{"formula": "Ge2Sc2Se5", "case": "two-dimensional crystal, in-plane strain: +2%, biaxial", "xc": "r²SCAN+rVV10", "ionisation energy [eV]": 6.00}
{"formula": "cubic Ba2BiO6Ta", "sg": "Fm-3m, no. 225", "case": "-0.75% [001] uniaxial strain", "xc": "PBE", "electron effective mass m* [m0]": 0.68}